Compound  Symmetry  System  Functional  Remark  Result
bare (010)-oriented β-Ga₂O₃ surface  -  surface Ga atom (bonded to 3 O, and to O of the adsorbate; 0.4 Å below the adsorbate-free surface's top heavy atom) beside intact adsorbed acetic acid, coverage 0.73 per nm²  HSE06 ΔSCF on r2SCAN+rVV10 geometries  its lab check passed, but had no case like this; the surface is metastable, as it has a lower form; at best metastable, as a reacted form is lower; a bond of the surface opens  gallium 2p3/2 core-electron binding energy shift (ΔCEBE) from the same level in the substrate 0.23 eV
Co interstitial in a-MgSiO₃  -  mean over cells' lowest sites  r2SCAN+rVV10 on r2SCAN geometries  not checked against measurements; a learned potential made the glass  double donor level (+1/+2) above Ev 1.97 eV; transition level (−1/+1) above Ev 3.48 eV
amorphous gallium-zinc oxide (1:5 Ga:Zn)  -  O atom (bonded to 1 Ga and 3 Zn; 3.45 Å from the defect) at an O vacancy holding one H (charge -1; as H on metal; the missing O was bonded to 4 Zn; nearest metals Zn at 1.6 Å, Zn at 1.8 Å, Zn at 2.1 Å, Zn at 2.3 Å and Zn at 3.1 Å)  HSE06 on r2SCAN geometries  such values missed their lab check; a learned potential made the glass; it may ionize in a larger cell; metals trap two of the electrons, and in HSE06 such forms are almost never as stable as charge +1  C_Q(¹⁷O) 3.55 MHz
uncovered Co(0001) surface  -  reaction WF6 → WF5* + F* (dissociative adsorption), 0.84 nm² cell  r2SCAN+rVV10  this method missed its lab check on barriers; a higher saddle may lie on the way; the saddle covers only a later part of the step; the saddle covers only part of the step  reverse barrier 0.22 eV
regular Si atom (as a self-trapping site) near the interface of amorphous HfO2 on amorphous SiO2  -  2.2 Å into the amorphous SiO2 from interface 1, at a site bonded to 4 O  DFT-HSE06  one site in one model; a metastable level; this method missed its lab check  energy of the vertical -2 → -1 charge transition level measured from the valence band edge of amorphous HfO₂ 3.67 eV; ionic relaxation energy in charge state -1 after a vertical transition from charge state -2 1.63 eV; mass-weighted structural difference between the equilibrium geometries in charge states -1 and -2 4.0 amu^½ Å
Ge(110), H-capped at every top Ge atom, with Cl in place of 0.7 H per nm²  -  reaction H(surface) + 1/2 Cl2(g) → Cl(surface) + 1/2 H2(g), 1.36 nm² cell  RPBE//r2SCAN+rVV10  r2SCAN+rVV10 missed its lab check on metals  mean differential reaction energy over the range from zero to this coverage -1.42 eV
pristine tungsten (110) substrate  -  surface W atom (bonded to 10 W, and to C and Al of the adsorbate; 0.1 Å above the adsorbate-free surface's top heavy atom) beside the adsorbed product of the step AlMe* → Al* + Me* (earlier: AlMe3 monomer dissociates at its bond to Me, then the fragment gives Me to the face), coverage 0.88 per nm²  r2SCAN on r2SCAN+rVV10 geometries  the product may have lower forms  Bader effective charge of tungsten in the ground state 0.13 e; final-state Bader charge of W, including the core-hole charge -0.47 e
amorphous indium-zinc oxide (1:5 In:Zn)  -  Zn atom (bonded to 4 O; 2.59 Å from the defect) at interstitial H (charge -1; as H on metal; nearest metals Zn at 1.7 Å, Zn at 1.7 Å, Zn at 2.1 Å, Zn at 2.6 Å and In at 3.1 Å)  HSE06 on r2SCAN geometries  such values missed their lab check; a learned potential made the glass; usually not the lowest form at this charge  C_Q (e²qQ/h) of ⁶⁷Zn 14.0 MHz
bare AlN(10-10)  -  etch step *AlBr + HBr(g) → *AlBr-Br + H (on 1 N), where Br is shared with Al (HBr splitting its H-Br bond; once the site has reacted with 1 HBr), 0.93 nm² cell  r2SCAN+rVV10  not checked against measurements; a barrierless path may exist; the molecule first splits at other atoms  barrier height referenced to an intermediate 0.23 eV; saddle-point energy relative to the separated-reactant asymptote -0.75 eV
perovskite cell of 8 SrTiO₃ units with 4 of its strontium atoms replaced by barium  -  one quasi-random cell, (110) film clamped to the lattice of SrRuO3, space group Ama2  DFT (LDA)  not checked against measurements; functionals give different space groups; for one orientation of the dopants  E(strained) − E(stress-free) 11.6 meV per formula unit; average in-plane stress (tensile positive) -3.6 GPa; biaxial strain ε (ε > 0 for tension) -0.94 %
fluorinated bixbyite Y2O3(111), with 3.1 bridging F per nm²  -  C atom (in C5HF6O2; bonded to 3 F and C; C-F 1.33 to 1.38 Å, C-C 1.53 Å) of reacted hexafluoroacetylacetone (enol) (split into C5HF6O2 (on Y) and H (on O)), coverage 0.52 per nm²  HSE06 ΔSCF on r2SCAN+rVV10 geometries  its lab check passed, but had no case like this; other products may be lower; less sure, as electrons probably drifted into a level that the hole pulls down  C 1s binding energy (referenced to the vacuum level of the adsorbate-free surface, calibrated to one measured line) 298.04 eV
stibnite Sb2S3  Pnma  interstitial F  DD-RSH-CAM  the guest may have taken a host atom's site  closest fluorine–antimony distance, charge state +5 1.93 Å
pristine Ru(0001) slab  -  band of the W-C stretch of C bonded to O, Ru and W (mixed with the skeletal bend at C bonded to O and W; skeletal bend at W bonded to four C and four Ru; 2 modes per cell) at the reacting site after the step W(CO)5* → W(CO)4* + CO* (earlier: W(CO)6 dissociates at its bond to CO), 1.0 nm² cell  rev-vdW-DF2  the product may have lower forms  mean length of the bonds involved in the stretch 2.013 Å
4H-SiC  P63mc  Si on C's site next to Ti on Si's site, 4H polytype, charge +1, spin 1/2, on the quasi-cubic site of C and the quasi-cubic site of Si, about C3v symmetry, nucleus: Si with 3 Si at 2.19 to 2.20 Å and 1 Ti at 2.49 Å, part of the defect and with the most spin  PBEsol on HSE06 geometries  -  net spin within the atom's Voronoi cell 0.292 electrons
clean Cu₂O(111) slab  -  intact adsorbed Mo(CO)6, coverage 0.81 per nm²  r2SCAN on r2SCAN+rVV10 geometries  another termination may be more stable; the surface is metastable, as it has a lower form; partly dissociated, with a bond stretched by over 18%; includes a rearrangement of the slab; a bond of the surface opens  vacuum-level shift upon adsorption (vs. the adsorbate-free surface) -0.04 eV
rutile SnO₂  -  S(O), net spin 1 μB at charge +5 and 0 μB at charge +4  HISS  one charge is never the lowest (negative U); the same atoms are lower as another defect; it has rearranged away from the named sites; an unsure charge correction; this method missed its lab check  transition level (+4/+5) above Ev 1.11 eV; transition level (+4/+5) below Ec 2.94 eV
low-cristobalite SiO₂ (101) facet terminated by single silanols at 4.9/nm²  -  N atom (in C6H19N3OTa; bonded to 2 C and Ta; N-C 1.45 to 1.46 Å, N-Ta 2.00 Å) of the adsorbed product of the step O-Ta(NMe2)4* + H2O → O-Ta(NMe2)3(OH)* + HNMe2 (earlier: Ta(NMe2)5 binds at O-H and loses NMe2 as HNMe2), coverage 0.61 per nm²  HSE06 ΔSCF on r2SCAN+rVV10 geometries  not checked against measurements; the product may have lower forms  N 1s binding energy shift with respect to N bonded to 2 C and Ta in gaseous pentakis(dimethylamido)tantalum, average of 5 such atoms 0.72 eV
the gas-phase ligand exchange SnCl2 + BBr3 → SnBrCl + BBr2Cl  -  -  ωB97X-D3(BJ)  -  Sn-Br bond length in the first product (bond formed by the reaction) 2.49 Å; first-product Mayer bond order for the newly created Sn–Br bond 1.04; Hirshfeld partial charge on the Sn atom of the first product 0.46 e; new B–Cl bond length in the second product 1.73 Å; Mayer bond order of the second product's new boron–chlorine bond 1.36; Hirshfeld charge on B in the second product 0.11 e
monoclinic HfO2  -  Tc at the Hf position, charge +3, atom: O with 1 Tc at 1.80 Å and 2 Hf at 2.27 to 2.32 Å, 1.8 Å from the defect  r2SCAN ΔSCF  such values missed their lab check  initial-state contribution to the O 1s core-level shift relative to the same site in the perfect crystal 2.94 eV
amorphous gallium-zinc oxide (1:2 Ga:Zn)  -  16 O atoms (those within 4 Å of the defect) at an O vacancy holding two H (charge 0; as two H on metals; the missing O was bonded to 1 Ga and 3 Zn; nearest metals Ga at 1.8 Å, Zn at 2.1 Å, Zn at 2.2 Å, Zn at 3.1 Å and Zn at 3.2 Å)  DFT-r2SCAN  not checked against measurements; a learned potential made the glass; includes a lasting rearrangement of the glass  mean initial-state ΔEB(O 1s) relative to the same atoms with no defect 0.13 eV
Al(CH₃)₂ on Al-terminated theta-phase CuAl₂(001) with a preadsorbed iodine density of 6.8 × 10¹⁴ atoms/cm²  -  1.46 nm² cell  rev-vdW-DF2  this method missed its lab check on clean surfaces; it binds differently on the clean surface  adsorption energy relative to that on the clean surface (positive = destabilized) -0.32 eV
wurtzite GaN  P63mc  Fe on Ga's site next to Li on Ga's site, charge -2, Cs symmetry, local vibrational mode: the highest of 9, mostly of atoms other than the defect's Li  RPBE at r2SCAN's lattice  may lie within the host's longitudinal optical band  wave number within the harmonic approximation 737 cm-1
a shorted capacitor of tetragonal (P4mm) BaTiO3 (001) between Ru(0001) electrodes  -  11 cation planes thick, ending in BaO, hcp Ru strained to fit the film, single domain, at the interface that the polarization points away from  r2SCAN+rVV10  not checked against measurements; an interface reacted  interplanar distance from the film's interfacial cation layer to the nearest electrode plane 3.16 Å; buckling of the first electrode layer 0.37 Å; Bader charge per unit area of the electrode half nearer the interface 0.51 e/nm²; average Bader charge of the film's outermost O atoms -1.18 e; greatest out-of-plane protrusion of the film's O atoms past its interfacial cation layer 1.79 Å
Sc,V-codoped polar orthorhombic Hf₀.₅Zr₀.₅O₂ (Pca2₁) with 9.38% Sc and 9.38% V on the cation sites  -  stress-free, one quasi-random Hf13Zr13Sc3V3O64 cell  DFT (LDA)  not checked against measurements  ε∞ (mean) 5.78
B interstitial at the coincidence-lattice interface between B20-type CoSi(001) and Ru(0001)  -  one solute atom per 0.96 nm², matched at 5:15 surface cells, rotated by 11.6°, Ru strained by 2.5% and -1.4%  DFT-r2SCAN  not checked against measurements; an idealized interface, with no sites tried inside the Ru; r2SCAN probably overstates its magnetism; the host has moments that may be an artifact; the interface was relaxed in a higher electronic state  most negative segregation energy from an interstitial site in bulk CoSi (negative if segregation is favoured) -2.74 eV
amorphous Ga-Zn oxide (Ga:Zn = 1:1)  -  O atom (bonded to 3 Ga; 3.50 Å from the defect) at interstitial H (charge -1; as a hydroxyl; nearest metals Ga at 2.5 Å, Ga at 2.6 Å, Zn at 2.6 Å, Zn at 2.9 Å and Zn at 3.4 Å)  DFT-r2SCAN  such values missed their lab check; a learned potential made the glass; metals trap two of the electrons; includes a lasting rearrangement of the glass  C_Q(¹⁷O) 6.12 MHz; EFG tensor asymmetry 0.36
SiH₃N(CH₃)₂* on Ni/Si-terminated NiSi(111) bearing 1.9 pre-adsorbed 1-dimethylamino-2-propoxide (dmap) ligands per nm²  -  1.54 nm² cell, dmap: 1-dimethylamino-2-propoxide  RPBE//rev-vdW-DF2  the same calculation in rev-vdW-DF2 missed its lab check on clean surfaces; an adsorbed state may be short-lived; it may split as it lands; the layer has a lower arrangement that the search missed; the clean surface's cell may differ in width; it binds differently on the clean surface  adsorption energy relative to that on the clean surface (positive = destabilized) -0.06 eV
nickel silicide NiSi₂  Fm-3m, cubic  Cu randomly substituted for Si, 5.8 per 100 lattice sites, or 9% of the Si sites  DFT-PBEsol  -  N(EF) 0.21 states/(eV atom)
net deposition reaction Mo(PF₃)₆ (g) + 2 SiH₃N(CH₃)₂ (g) -> MoSi₂ (s) + 6 PF₃ (g) + 2 CH₃NCH₂ (g) + 4 H₂ (g)  -  -  optB88-vdW//rev-vdW-DF2  this method missed its lab check, putting depositions too far uphill  reaction energy (electronic) 4.72 eV; thermodynamic driving force as ΔG of reaction at 200 °C, each gas at 1 bar -2.42 eV; thermodynamic driving force as ΔG of reaction at 300 °C, each gas at 1 bar -3.72 eV; thermodynamic driving force as ΔG of reaction at 400 °C, each gas at 1 bar -5.01 eV
niobium silicide NbSi₂  P6₂22, hexagonal  Ag(Si)  DFT-r2SCAN  not checked against measurements  dissolution energy of Ag with elemental bulk Ag and Si as reference states 2.25 eV
Ni/TaC(100) (single adatom, bare surface)  -  -  r2SCAN+rVV10  -  distance to the closest C atom at the energetically most favorable site 1.78 Å; height above the topmost atom of the clean surface at the most stable adsorption site 1.61 Å; Bader charge at the most stable site -0.17 e; absolute value of the Hirshfeld-projected spin moment on the adatom, most stable site 0.00 Bohr magnetons
bixbyite In2O3  Ia-3  Si on In's site next to interstitial O, charge -1, C1 symmetry, local vibrational mode: the 4th highest of 6 found about its light atoms, mainly a stretch of O-Si  DFT-r2SCAN  its lab check passed, but had no case like this; further local modes may be missing  harmonic vibrational frequency shift on substituting ³⁰Si for the defect's ²⁸Si -4.2 cm-1; change in harmonic vibrational frequency on ¹⁸O labelling of one ¹⁶O lying 1.66 Å from the Si of the defect -25.9 cm-1